crystal	space group	method	remark	result
ZrPd5Ga2	I4/mmm	DFT-r2SCAN	metallic, and in good metals electrons carry most of the heat	bulk modulus divided by modulus of rigidity 3.12; vl 4.90 km s⁻¹; transverse elastic wave velocity vt 2.32 km s⁻¹; average acoustic velocity 2.61 km s⁻¹; Debye temperature TD 314 K; κ_min 0.86 W/(m·K)
CdSbP	C2	r2SCAN+rVV10	-	average volume per atom 26 Å3/atom
C10H10N6O	C2/c	r2SCAN + spin-orbit coupling	-	VB spin splitting 0.00 meV; VB spin-splitting coefficient α 0.00 eV Å; energy separation of the spin-split conduction bands 0.00 meV; SOC-induced spin-splitting parameter α (conduction band) 0.00 eV Å
CaYZnIn	F-43m	DFT-r2SCAN	-	average volume of calcium atoms by Bader partitioning 14.6 Å³; average volume of yttrium atoms by Bader partitioning 19.2 Å³; average volume of zinc atoms by Bader partitioning 29.3 Å³; average volume of indium atoms by Bader partitioning 38.8 Å³